DFT results

GW (G₀W₀@r²SCAN) predicts that C18H10S4 [P-1] (at a pressure of 2 GPa) has a calculated E_gap of 1.73 eV.
LDA predicts that C10H14FeN4O12 [P-1] (remark: doubtful: the gap is so narrow that the bands may be crossed or inverted) has a calculated E_gap of 0.08 eV.
HSE06 predicts that CSe2 [Pa-3] (at 2 GPa) has a calculated E_gap of 2.78 eV.
DD-RSH-CAM predicts that C20H14N2S6 [P21/c] (at 4.5 GPa) has a calculated E_gap of 1.65 eV.
HSE06@PBE predicts that RbGaHf2O6 [P4/mmm] (at a pressure of 10 GPa) has a calculated E_gap of 3.41 eV.
r²SCAN+D3(BJ) predicts that CdSn3O4 [I4mm] (at a pressure of 2 GPa) has a calculated E_gap of 0.53 eV.
HSE06 gives NaYIn2Cl6 [R3] a calculated E_gap of 4.71 eV.
PBEsol predicts that RuCuAl [Imma] has a calculated E_gap of 0.00 eV.
HSEsol predicts that Ti3MoAl2 [P-3m1] has a calculated E_gap of 0.00 eV.
BEEF-vdW predicts that Rb2NbI6 [Fm-3m] has a calculated E_gap of 0.00 eV.
r2SCAN predicts that CaCuBr6 [R-3] has a calculated E_gap of 0.00 eV.
LDA predicts that ordered Ba0.5Ca0.5AgAs [P-3m1] (ε_[11-20] = +0.75%, uniaxial) (remark: doubtful: the gap is so narrow that the bands may be crossed or inverted) has a calculated E_gap of 0.02 eV.
rMS-RPBEl predicts that AuIn [Pnma] (ε_[100] = +3.6%, uniaxial) has a calculated E_gap of 0.00 eV. In experiments on unstrained AuIn (phase not stated), the band gap is 0 eV (a metal, no gap).
r²SCANh gives ScOI [C2/m] (under biaxial strain of -2% in the (100) plane) a calculated E_gap of 2.92 eV.
N12-SX gives In6Se5S [P3m1] a calculated E_gap of 1.26 eV.
MGGAC predicts that Rh5TlAl4 [P4/mmm] has a calculated E_gap of 0.00 eV.
rMS-RPBEl gives Cu3AsS4 [Pc] a calculated E_gap of 0.00 eV. When Cu3AsS4 (phase not stated) is measured, the band gap is 1.24 eV (298 K).
r2SCAN gives Xe [Fm-3m] a calculated E_gap of 6.96 eV. Measurements on Xe (solid, Fm-3m) find a band gap of 9.33 eV.
HISS+SOC predicts that C6H8As2 [P21/c] (at 8 GPa) has a calculated E_gap of 1.67 eV.
WC gives 4H-ZnS [P63mc] (+0.5% biaxial strain in the (11-20) plane) a calculated E_gap of 1.84 eV. When unstrained ZnS (4H, P63mc) is measured, the band gap is 3.85 eV.
r2SCAN predicts that Ga7P2Bi2Sb3 [R3m] (at a pressure of 2 GPa) has a calculated E_gap of 0.00 eV.
PBEsol predicts that La6CuPdAl6Si4 [P-62m] has a calculated E_gap of 0.00 eV.
HSE06 predicts that cubic pyrochlore Ca2Ta2O7 (uniaxial strain ∥ [111]: +1.6%, transverse dimensions constant) has a calculated E_gap of 3.74 eV.
optB88-vdW predicts that NiPbBr6 [R-3] has a calculated E_gap of 0.00 eV.
HSE06+D3(BJ) gives As4Se2S3 [C2/c] (-1.2% uniaxial strain along [100]) a calculated E_gap of 1.35 eV.
HSE06 predicts that ordered Ge0.5Si3.5C [Imm2] (at the lattice parameters of SnSi7C2) has a calculated E_gap of 0.00 eV.
OFR2 gives TiTa2VC3 [R3m] a calculated E_gap of 0.00 eV.
HSE06 gives CmS2 [P21/m] (ε_[001] = +0.8%, uniaxial) a calculated E_gap of 0.00 eV.
HSE06 gives ordered Al2Sn0.5Ge0.5Te [I-4] (ε_[110] = -2.4%, uniaxial) a calculated E_gap of 1.38 eV.
PBEsol0 gives hexagonal Y2O3 [P-3m1] (ε_[1-100] = -3.6%, uniaxial) a calculated E_gap of 6.45 eV. Measurements on unstrained Y2O3 (Ia-3) find a band gap of 5.6 eV (approximate).
HSEsol predicts that CH8N4O4Se [P-1] (at the lattice parameters of CH8N4O4S) has a calculated E_gap of 5.99 eV.
HSE06 predicts that Y5NbZn6 [Immm] has a calculated E_gap of 0.00 eV.